First-principles data

1. Cd5S2SeTe2 (space group Cm, no. 8), neutral Se-on-S antisite defect (site 1 of 2), periodic cell with 30 atoms: HSE06 mean radial shift ⟨Δr⟩ of the defect's first neighbours (negative if inward) 0.086 Å, maximum atomic displacement in the host lattice 0.090 Å
2. SnTe5 (space group P2/m, no. 10): PBEsol heat of formation -0.07 eV atom⁻¹
3. (1 1 0)-oriented Co2PdNi2 surface (space group I4/mmm, no. 139), 5.4 Å thick film: r2SCAN net spin moment 1.19 μB per atom
4. (1 0 0)-oriented V5Al3 surface (space group I-4m2, no. 119), 9.2 Å thick film: HSE06 electron work function 4.55 eV
5. (0 1 0)-oriented monoclinic double perovskite Sr2InNbO6 surface, 11.5 Å thick film: r2SCAN E_vac − E_CBM 2.88 eV
6. Ti2Sn3S6Se4 (space group P-1, no. 2), N-on-S substitution (next to 1 Ti), 1 of 12 replaced: r2SCAN+D3(BJ) electronic DOS in a window of about ±0.4 eV centered on the Fermi energy 0.258 states/eV per atom
7. Pd5AuIn6 (space group P2/m, no. 10): r2SCAN (remark: doubtful: it includes the strain energy of another functional's geometry) heat of formation -0.48 eV atom⁻¹
8. HfN (space group P63/mmc, no. 194): HSE06 calculated energy gap 0.00 eV; vs experimental value: HfN (Fm-3m): band gap = 0 eV (a metal, no gap)
9. ZrRh5Si (space group P4/mmm, no. 123), neutral Ar interstitial defect, periodic cell with 28 atoms: r2SCAN maximum atomic displacement in the host lattice 2.690 Å
10. Sn2GeTe4 (space group P-1): HSE06 electronic DOS in a window of about ±0.4 eV centered on the Fermi energy 0.327 states/eV per atom
11. Cs3H2F (space group P-3m1, no. 164): HSE06 calculated largest gap near E_F 3.803 eV, calculated highest occupied to lowest unoccupied eigenvalue gap 3.803 eV
12. BaPdZnSb2 (space group Cmme, no. 67): BEEF-vdW electronic DOS in a window of about ±0.4 eV centered on the Fermi energy 0.302 states/eV per atom
13. SnZnSeTe, neutral Zn monovacancy in a sheet, supercell size: 36 atoms, reference: pure elements: r2SCAN defect formation energy 1.89 eV
14. Zn2ZrTi2SnO10 (space group Cm, no. 8): r2SCANh calculated energy gap 4.02 eV
15. FeCo5Ni12 (space group Cmmm, no. 65): HSE12 calculated energy gap 0.00 eV
16. Ba2CuF6 (space group Cmce): DSH calculated highest occupied to lowest unoccupied eigenvalue gap 9.621 eV, largest on-site spin moment 0.907 Bohr magnetons
17. ordered Ni5Si0.5Ge0.5 (space group P-1, no. 2): PBEsol calculated energy gap 0.00 eV
18. (0 1 0)-oriented Ni2AuAgSn4 surface (space group C2/m, no. 12), 10.2 Å thick film: LDA electronic DOS in a window of about ±0.2 eV centered on the Fermi energy 0.589 states/eV per atom
19. CaIrB (space group C2/m, no. 12): TASK electronic DOS in a window of about ±0.4 eV centered on the Fermi energy 0.228 states/eV per atom
20. NbV6Mo2 (space group C2/m), (001) surface, 8.7 Å film: PBEsol electronic DOS in a window of about ±0.2 eV centered on the Fermi energy 1.382 states/eV per atom
21. (11-20)-oriented ordered BaSe0.5Te0.5 surface (space group R-3m, no. 166), 9.5 Å thick film: PBEsol ionization energy 4.02 eV
22. Ba3SrCa2 (space group P4/mmm, no. 123): PET-OMat-S (machine-learned potential) Hill shear modulus 5.58 GPa, aggregate Young's modulus Y (VRH) 14.21 GPa, C11 14.53 GPa, C12 9.67 GPa, C13 9.12 GPa, C33 11.07 GPa
23. (1 0 0)-oriented Na3CrO4 surface (space group I-42m, no. 121), 7.5 Å thick film: PBEsol electron work function 3.12 eV
24. Pt2NiGe4 (space group R-3m, no. 166), neutral Pt monovacancy, supercell size: 28 atoms, reference: pure elements: HSE06 (remark: doubtful: it includes the strain energy of another functional's geometry) defect formation energy 2.02 eV